Task: estimate the HSE result for AlInCu2S4 [No. 121] (uniaxial [001] strain of -1.5%).
Answer: calculated direct gap Eg,dir 1.772 eV, elastic strain energy 0.754 meV per atom and axial stress under uniaxial loading (tensile positive) -0.798 GPa